Simulation summary

crystal  symmetry  system  theory  remark  result
amorphous InZnO_x (In/Zn = 1/5)  -  O atom (bonded to 4 Zn at 1.92 to 2.06 Å) (the higher in coupling of 2 such), defect-free, melt-quenched sample 1  r2SCAN meta-GGA  such values missed their lab check; a learned potential made the glass  quadrupole coupling C_Q of ¹⁷O 1.50 MHz; field-gradient asymmetry η 0.21
TiN(111) slab capped by a complete O plane in place of the next N plane, with one O–H bond per three capping O atoms  -  C atom (bonded to 3 H and In; one of 3 alike) of intact adsorbed InMe3, θ = 1.08 nm⁻²  PBEsol ΔSCF on r2SCAN+rVV10 geometries  not checked against measurements; an idealized termination; the hole is probably overscreened in this small cell  core-level C 1s binding-energy shift (relative to C bonded to 3 H and In in gaseous InMe3, after adding the adsorbate-free surface's work function) -1.78 eV
InGaZnO4 (amorphous, low density, 5.24 g/cm³)  -  O atom (bonded to 2 Ga and 1 Zn; 2.78 Å from the defect) at interstitial H (charge -1; as a hydroxyl; nearest metals Zn at 2.5 Å, In at 2.7 Å, Zn at 2.7 Å, Ga at 3.0 Å and Zn at 3.2 Å)  r2SCAN meta-GGA  such values missed their lab check; a learned potential made the glass; metals trap two of the electrons, and in HSE06 such forms are almost never as stable as charge +1; includes a lasting rearrangement of the glass  quadrupole coupling C_Q of ¹⁷O 4.33 MHz; field-gradient asymmetry η 0.60
amorphous Al2O3 surface with OH at an areal density of 7.2 nm⁻²  -  C atom (bonded to 3 H and F) of intact adsorbed CH3F, θ = 0.90 nm⁻²  r2SCAN on r2SCAN+rVV10 geometries  one small patch, and a learned potential made the glass; the surface is metastable, as it has a lower form; less sure, as electrons probably drifted into a level that the hole pulls down  Bader charge of C (with the core hole, counting its charge) -0.51 e; adsorbate's gain of Bader electrons with the core hole (which overstates the charge transfer) 0.15
Pt  Fm-3m  La on Pt's site at the coherent twin boundary on (111)  r2SCAN meta-GGA  this method missed its lab check  change in the fault energy per 1% of sites (estimated for a dilute random solution) -15.5 mJ/m²
CH3CH2O adsorbate on Mo(110)  -  -  rev-vdW-DF2  -  shortest bond from adsorbate O to surface Mo 2.13 Å; C-H bond length within the adsorbate 1.10 Å; C-C bond length within the adsorbate 1.51 Å; C-O bond length within the adsorbate 1.46 Å
water-induced splitting of the Si–N linkage of SiF3-N(SiH3)2 (a molecular model of silicon nitride) in aqueous media  -  associative route in pure H₂O, 3 explicit waters in addition to the reactants  r2SCAN-D4/SMD//B3LYP-D4  this method missed its lab check; ωB97M-V's Si-N barriers are far below those from measured etch rates  Gibbs energy barrier at 25 °C (largest rise from the reactants or any minimum reached first) 33.0 kJ/mol; log10 of the Eyring rate per bond in s⁻¹ (25 °C, in pure water) 7.0
(21-30)-plane 180° domain wall of wz-GaN  -  kinked IDB*, kink spacing 2½ cells, migrating by kink motion, +4% biaxial strain perpendicular to the polar axis  HSE06 on r2SCAN+rVV10 geometries  not checked against measurements  wall energy 277.3 mJ/m²; barrier for the whole wall to move one step 159.0 mJ/m²